Calculated properties

We ran r2SCAN on a neutral Zn-on-La antisite in La2Zn4GaAl3 in P-4m2 (30-atom cell) and found that its mean outward shift of the defect site's first shell of neighbours is 0.002 Å and its largest shift of a host atom is 0.138 Å.
When neutral Ge on the C site (Ge_C) in ordered Sn0.5Ge3.5C in No. 119 (50-atom supercell) is calculated with r2SCAN, the mean outward shift of the defect site's first shell of neighbours is 0.371 Å and the largest shift of a host atom is 0.441 Å.
We ran r²SCAN+D3(BJ) on a neutral Nb vacancy (V_Nb) in NbSeBr3 in No. 13 (40-atom supercell) and found that its mean outward shift of the defect site's first shell of neighbours is -0.046 Å and its largest shift of a host atom is 0.802 Å.
When neutral Ge on the S site (Ge_S) (4-fold site) in GeS in No. 38 (24-atom supercell) is calculated with r²SCAN+rVV10, the mean outward shift of the defect site's first shell of neighbours is 0.010 Å and the largest shift of a host atom is 0.160 Å.
When neutral Mn on the Pd site (Mn_Pd) in MnPdSrGe2 in No. 119 (25-atom supercell) is calculated with r2SCAN, the mean outward shift of the defect site's first shell of neighbours is -0.003 Å and the largest shift of a host atom is 0.060 Å.
We ran r2SCAN on a neutral Pt vacancy (V_Pt) (site 1 of 5) in Pt14MoNb in No. 123 (32-atom supercell) and found that its mean outward shift of the defect site's first shell of neighbours is -0.037 Å and its largest shift of a host atom is 0.062 Å.
When a neutral La vacancy in CaLaAgSe3 in Cmcm (36-atom cell) is calculated with r2SCAN, the mean outward shift of the defect site's first shell of neighbours is 0.007 Å and the largest shift of a host atom is 0.406 Å.
When a neutral Zn vacancy (V_Zn) in Zn4AuZr in No. 191 (36-atom supercell) is calculated with r2SCAN, the mean outward shift of the defect site's first shell of neighbours is -0.398 Å and the largest shift of a host atom is 1.494 Å.
When a neutral Sn vacancy (V_Sn) (site 2 of 3) in Sn4Ge4SSe7 in No. 6 (32-atom supercell) is calculated with r²SCAN+rVV10, the mean outward shift of the defect site's first shell of neighbours is 0.103 Å and the largest shift of a host atom is 0.626 Å.
When neutral Mg on the Zn site (Mg_Zn) in ZnMgSSe in No. 186 (32-atom supercell) is calculated with r2SCAN, the mean outward shift of the defect site's first shell of neighbours is 0.068 Å and the largest shift of a host atom is 0.094 Å.
We ran r2SCAN on neutral Ag on the Pd site (Ag_Pd) (site 2 of 4) in Ag2Pd9Pt in No. 123 (24-atom supercell) (remark: doubtful: the cell, or its vacuum, may be too small for this result) and found that its mean outward shift of the defect site's first shell of neighbours is 0.010 Å.
When a neutral Br vacancy (V_Br) (5-fold site) in ordered CsBr0.6I0.4 in No. 12 (30-atom supercell) is calculated with r2SCAN, the mean outward shift of the defect site's first shell of neighbours is -0.051 Å and the largest shift of a host atom is 0.100 Å.
When a neutral N vacancy (V_N) in InMn7N2 in No. 123 (40-atom supercell) is calculated with r2SCAN, the mean outward shift of the defect site's first shell of neighbours is -0.033 Å and the largest shift of a host atom is 0.060 Å.
When a neutral P vacancy (V_P) (site 1 of 3) in Nb5TaAs3P3 in No. 44 (48-atom supercell) is calculated with r2SCAN, the mean outward shift of the defect site's first shell of neighbours is 0.025 Å and the largest shift of a host atom is 0.069 Å.
We ran r2SCAN on a neutral Cu vacancy in LaCuO3 in R-3c (40-atom cell) and found that its mean outward shift of the defect site's first shell of neighbours is 0.092 Å and its largest shift of a host atom is 0.146 Å.
When neutral Co on the Ir site (Co_Ir) in CoIr2Mo in No. 63 (32-atom supercell) is calculated with r2SCAN, the mean outward shift of the defect site's first shell of neighbours is -0.025 Å and the largest shift of a host atom is 0.043 Å.